Simulation summary

Formula	System	Method	Remark	Result
α-cristobalite SiO2(101) with 4.9 single silanols per nm²	reaction O-AlCl2* + H2O + H2O → O-AlCl(OH)* + HCl + H2O (co-reactant's ligand exchange; following O-H* + AlCl3 → O-AlCl2* + HCl; the grafted Al is bonded to one O and one OH of the surface), 1.63 nm² cell	r2SCAN+rVV10	the saddle covers only part of the step	ΔE_ZPE of the intrinsic activation barrier (adsorbed state → TS) -0.08 eV; difference in zero-point energy between the transition state and the separated reactants 0.13 eV
clean a-InGaZnO4 slab	F atom (in a molecule with no bond to the surface; bonded to Cl; 0.4 Å above the adsorbate-free surface's top heavy atom) of intact adsorbed ClF3, surface coverage 0.86 nm⁻²	HSE06 ΔSCF on r2SCAN+rVV10 geometries	its lab check passed, but had no case like this; one small patch, and a learned potential made the glass; partly dissociated, with a bond stretched by over 18%; at best metastable, as a reacted form is lower; less sure, as electrons probably drifted into a level that the hole pulls down	F 1s XPS binding energy referred to the vacuum level of the surface before adsorption and calibrated to a single measured peak 691.67 eV